Computed values

Task: estimate the GGA-PBE result for TaNbC2 in #156 (using the TaNbN2 cell parameters).
Answer: D(E) averaged from about 0.4 eV below to about 0.4 eV above EF 0.487 states/eV per atom

Task: estimate the r²SCAN result for In10GaSn in #5 (biaxially strained by +2.4% in the (001) plane, cell otherwise fixed).
Answer: D(E) averaged from about 0.4 eV below to about 0.4 eV above EF 0.468 states/eV per atom

Q: What does GGA-PBE give for MnPO4 in Cmcm?
A: The D(E) averaged from about 0.4 eV below to about 0.4 eV above EF is 0.134 states/eV per atom, the spin polarization P close to the Fermi level is 99.90 % and the maximum local spin moment is 3.673 μB.

Q: What does LDA give for Mo3TaS6Se2 in #156?
A: The D(E) averaged from about 0.4 eV below to about 0.4 eV above EF is 0.181 states/eV per atom.